Crystal & Space group & Case & Functional & Remark & Surface formation energy [J/m²] \\
\hline
Pd2ZnIn2 & P4/mbm & (100) facet, 3.4 Å thick & optPBE-vdW & doubtful: it includes the strain energy of another functional's geometry & 1.1 \\
TaNbW4 & P-3m1 & (11-20) surface, 6.8 Å film & DFT (PBEsol) & - & 3.4 \\